formula  symmetry  system  functional  remark  result
4Hb-TaS$_{2}$  -  (0001) in-plane biaxial strain of +1%, no out-of-plane cell relaxation  HSE06+D3(BJ)  -  calculated energy gap 0.00 eV
AgCu2AsTe4  I-42m  +0.8% biaxial strain in the (001) plane  PET-OMAD-S (machine-learned potential)  without LO-TO splitting  ω$_{max}$(Γ) 196 1/cm
D03 Ta3W  Fm-3m  -  r²SCAN  -  mass density 17.36 g cm⁻³; average nearest-neighbor distance 2.826 Å; a 6.526 Å; average distance from the Ta site to its 8 nearest neighbors 2.826 Å
KRhSe$_{2}$  R3m, rhombohedral  -  GW (G0W0@r2SCAN)  -  calculated lowest direct band-gap energy E$_{dir}$ 1.678 eV